Crystal & System & Method & Remark & Result \\
\hline
transition state of the gas-phase reaction Al(CH3CH(CH3)O)(CH3)2 + cyclo[NHSiH2NHSiH2] → Al(cyclo[NSiH2NHSiH2])(CH3)2 + CH3CH(CH3)OH & singlet path; second reactant: a molecular model of a silazane ring of two Si; surface modeled: silicon nitride & ωB97X-D3(BJ) & - & d(H–O) of the forming bond 1.22 Å; Mayer bond index for the forming H-O bond 0.47 \\
amorphous Ta2O5 surface with an OH density of 4.7 nm⁻² & reaction O-H* + Hf(NEtMe)4 → O-Hf(NEtMe)3* + HNEtMe (Hf(NEtMe)4 = tetrakis(ethylmethylamido)hafnium), at a gas pressure of 10 Pa, in a 1.27 nm² simulation cell & transition-state theory on optB88-vdW//r2SCAN+rVV10 & r2SCAN+rVV10 missed its lab check on sticking probabilities; an upper limit; no saddle was found; one patch of a glass that a learned potential made; the slab has a lower form & log10 of the reaction probability at 250 °C 0.0 \\